DFT results

A (010)-oriented surface of Zn4Au2Mg3 (C2/m) (t_film = 8.5 Å) was studied in N12 (remark: doubtful), where its density of states within about 0.2 eV of the Fermi energy equals 0.490 states/eV per atom.

A (100)-oriented surface of Al2CuAsSe2 (I-4m2) (t_film = 9.9 Å) was studied in DFT-PBEsol (remark: doubtful), where its work function φ equals 4.7 eV.

A sheet of MgI2 (R-3m) (number of layers: 1) was studied in HSE06+D3, where its avg. NN distance rNN equals 2.919 Å, its separation of the outermost nuclei along the surface normal equals 3.324 Å and its a-axis lattice constant equals 4.157 Å.

Cu10Ni3Co (C2) was studied in HISS, where its density of states within about 0.4 eV of the Fermi energy equals 0.272 states/eV per atom, its spin polarization near the Fermi level equals -3.72 % and its largest local spin magnetic moment μ_spin equals 1.950 μ_B.

A neutral chromium-on-strontium antisite (Cr_Sr) in CrSrF4 (I4/mcm) (24-atom supercell) was studied in DFT-PBEsol, where its computed E_gap (HOMO-LUMO) equals 0.316 eV.

A (100)-oriented surface of Zn2MgS3 (I-4m2) (t_film = 7.7 Å) was studied in DFT-PBEsol, where its ionization energy equals 6.2 eV.

ordered Nb2Se0.5S0.5 (Imma) was studied in MS-PBEl, where its density of states within about 0.4 eV of the Fermi energy equals 0.590 states/eV per atom.

Pd substituting for Cu (site 2 of 5) in SrZrCu10 (Pmmm) (1 in 20) was studied in DFT-HSE06, where its ΔE_sub equals -1.1 eV.

Within LAK, Si substituting for P (next to 4 Al) in GaAlPSb (P-4m2) (1 in 8) (remark: doubtful: it includes the strain energy of another functional's geometry) is found to have a ΔE_sub of 2.0 eV.

ordered ScPtPdZn0.5Cd0.5 (P-4m2) was studied in DFT-PBEsol, where its density of states within about 0.4 eV of the Fermi energy equals 0.407 states/eV per atom.

Within PET-OMAD-S (machine-learned potential), a neutral titanium-on-tantalum antisite (Ti_Ta) in TaTiHf2N (P4/mmm) (30 atoms per supercell, pure elements as reference) is found to have a defect formation enthalpy ΔHf of -0.1 eV.

Al4Co6NiCu (I4/mmm) was studied in DFT-r2SCAN (remark: doubtful), where its Voigt–Reuss–Hill shear modulus equals 91.85 GPa, its VRH Young's modulus equals 233.8 GPa, its maximum zone-centre vibrational frequency of the computational cell equals 394.9 1/cm, its ν_VRH equals 0.273, its longitudinal acoustic velocity (polycrystalline average) equals 6.420 km s⁻¹ and its polycrystalline transverse sound velocity equals 3.588 km s⁻¹.

Sc4PtPd2Zn (R-3m) was studied in r2SCAN+SOC, where its density of states within about 0.4 eV of the Fermi energy equals 0.651 states/eV per atom.

A neutral arsenic-on-manganese antisite (As_Mn) in MnZnAsO (P4/nmm) (32-atom supercell) was studied in DFT-r2SCAN, where its density of states within about 0.4 eV of the Fermi energy equals 0.278 states/eV per atom, its spin polarization near the Fermi level equals 16.45 %, its cell spin magnetic moment equals 5.402 μ_B and its largest local spin magnetic moment μ_spin equals 4.135 μ_B.

A (11-20)-oriented surface of Sc2N (P6_3mc) (t_film = 4.8 Å) was studied in HISS, where its work function φ equals 3.1 eV.

Within vdW-DF-cx, Ir12Hf3Sc (P4/mmm) is found to have a density of states within about 0.4 eV of the Fermi energy of 0.839 states/eV per atom.